Simulation summary

* Ag6Cd2HgS6Se6Sn3 [#1]: hybrid DFT (HSE06) mixing energy relative to Ag2HgSnS2Se2 and Ag2CdSnS2Se2 in the P1 structure -0.756 meV per atom